Computed values

compound, theory, result
TiAl2/SiGe(001) Schottky junction, r²SCAN, interface energy 0.94 J/m²
Pbcm TlF(100) on Fdd2 TiP2S6(100), r²SCAN+rVV10, work of separation 0.12 J/m²; shortest distance across 3.08 Å; interface dipole -0.03 eV
trigonal PtS2(0001)/rhombohedral InSe(0001) interface, r²SCAN+rVV10 with HSE06 band edges, valence offset (film less substrate) -0.20 eV; conduction offset (film less substrate) -0.12 eV
CoSi2/InAlAs2(001) Schottky junction, r²SCAN, interface energy 1.99 J/m²